Ba2 F1 La3 O12 Si3 (P6<sub>3</sub>/m, hexagonal), evaluated at temperature T = 300 K
functional: DFT (r2SCAN)
lattice contribution to the thermal conductivity parallel to a: 2.6 W/mK
lattice contribution to the b-axis thermal conductivity: 2.6 W/mK
κ<sub>L</sub>,c: 2.6 W/mK

Ba1 Lu2 O4 (Pnma, orthorhombic), evaluated at temperature T = 600 K
functional: DFT (r2SCAN)
lattice contribution to the thermal conductivity parallel to a: 2.8 W/mK
lattice contribution to the b-axis thermal conductivity: 5.2 W/mK
κ<sub>L</sub>,c: 2.5 W/mK

Cu1 Se1 Sr1 Te2 Y1 (Cmcm, orthorhombic), evaluated at temperature T = 300 K
functional: r²SCAN+rVV10
phononic part of the thermal conductivity: 1.9 W/mK
isotopically pure lattice thermal conductivity: 1.9 W/mK
κ<sub>lat</sub> (grain size 100 nm): 1.5 W/mK
lattice thermal diffusivity α<sub>L</sub>: 1.3 mm²/s
constant-volume volumetric heat capacity ρc_v: 1.48 MJ/(m³ K)
anharmonic linewidth/frequency (heat-capacity-weighted, %): 4.1

NiTiTeO6 (P-31c), at 600 K
functional: r²SCAN+U
phononic part of the thermal conductivity: 3.7 W/mK
isotopically pure lattice thermal conductivity: 3.8 W/mK
κ<sub>lat</sub> (grain size 100 nm): 3.0 W/mK
lattice thermal diffusivity α<sub>L</sub>: 1.1 mm²/s
constant-volume volumetric heat capacity ρc_v: 3.45 MJ/(m³ K)
anharmonic linewidth/frequency (heat-capacity-weighted, %): 4.1